When interstitial Li inside the layer in free-standing monolayer 2H-WSe2 is calculated with r2SCAN+rVV10 (remark: the same atoms are lower as another defect; not checked against measurements), the neutral defect formation energy referenced to bcc Li is 3.34 eV.
We ran HSE06 on Mo on W's site in free-standing monolayer 2H-WS2 (remark: not checked against measurements) and found that its charge-neutral formation energy with respect to bcc molybdenum and bcc tungsten is -0.20 eV.
We ran rev-vdW-DF2 on an adatom of N on free-standing monolayer 2H-MoSe2 (remark: the same atoms are lower as another defect; not checked against measurements) and found that its defect formation energy in the neutral charge state, with the chemical potential set by N2 gas is 4.18 eV.
We ran rev-vdW-DF2 on S-site Ru in free-standing 2H-MoS2 single layer (remark: a lower bound, as the guest's own compounds aren't counted; not checked against measurements) and found that its neutral defect formation energy under Mo-rich conditions, with μ_Ru referenced to hcp Ru is 3.67 eV and its neutral defect formation energy under S-rich conditions, with μ_Ru referenced to hcp Ru is 5.01 eV.
When As on Te's site in free-standing monolayer 2H-MoTe2 is calculated with rev-vdW-DF2 (remark: not checked against measurements), the E_f (q = 0) vs. solid As and solid Te is 0.86 eV.
We ran r2SCAN+rVV10 on sulfur atom replacing selenium in a free-standing InSe monolayer (remark: a lower bound, as the guest's own compounds aren't counted; not checked against measurements) and found that its neutral defect formation energy under In-rich conditions, with μ_S referenced to α-S is -1.27 eV and its neutral defect formation energy under Se-rich conditions, with μ_S referenced to α-S is -0.07 eV.
When O_Se point defect in suspended monolayer 1T-PtSe2 is calculated with rev-vdW-DF2 (remark: a lower bound, as the guest's own compounds aren't counted; not checked against measurements), the formation energy of the neutral defect under Pt-rich conditions, with μ_O referenced to O2 gas is -0.24 eV and the formation energy of the neutral defect under Se-rich conditions, with μ_O referenced to O2 gas is 0.20 eV.